BaCrO4 (barium chromate) (I41/a) was studied in r2SCAN meta-GGA, where its ab-plane hole mass equals 3.1 m0 and its hole eff. mass (c direction) equals 4.2 m0.
Within r2SCAN meta-GGA, BaAs2O6 (P63/mcm) is found to have an ab-plane hole mass of 4.0 m0 and a hole eff. mass (c direction) of 2.6 m0.
Pb3Fe2F12 (P-1) was studied in r²SCAN+U, where its effective mass of holes at 8° to the b-axis equals 4.8 m0, its m_h* (11° from a) equals 10 m0 and its m_h* (8° from c*) equals 14 m0.
Within r²SCAN+rVV10, C4H16As2N2O8 (P21/c) is found to have a hole mass along the b-axis of 11 m0 and an effective mass of holes in a direction inclined at 28° to [10−1] of 21 m0.
LaPtSbO6 (P312) was studied in r2SCAN meta-GGA, where its ab-plane hole mass equals 3.6 m0 and its hole eff. mass (c direction) equals 3.0 m0.
Within r²SCAN+rVV10, YAgS2 (R-3m) is found to have an ab-plane hole mass of 0.71 m0 and a hole eff. mass (c direction) of 0.62 m0.
Within r²SCAN+rVV10, TcBr4 (P2/c) is found to have a hole mass 2° off the c-axis of 2.3 m0, a hole eff. mass (2° from bc-plane normal) of 6.4 m0 and a hole mass along the b-axis of 7.7 m0.
AgUBr6 (P-31m) was studied in r²SCAN+rVV10, where its ab-plane hole mass equals 3.6 m0 and its hole eff. mass (c direction) equals 1.1 m0.
NaMgBr2Cl (Cmcm) was studied in r2SCAN meta-GGA, where its hole eff. mass (c direction) equals 1.3 m0, its hole mass along the b-axis equals 1.7 m0 and its m_h* along a equals 4.2 m0.
Within r²SCAN+U, Mg30MnCrO32 (P4/mmm) is found to have a hole eff. mass (c direction) of 13 m0.
CuInS2 (copper indium sulfide) (R3m) was studied in r2SCAN meta-GGA, where its ab-plane hole mass equals 0.68 m0 and its hole eff. mass (c direction) equals 6.6 m0. In the lab, CuInS2 (roquesite, I-42d) shows a hole mass of 1.3 m_e (Hall effect).
Within r2SCAN meta-GGA, ordered Cs0.5K0.5ClF (I4mm) is found to have an ab-plane hole mass of 2.1 m0.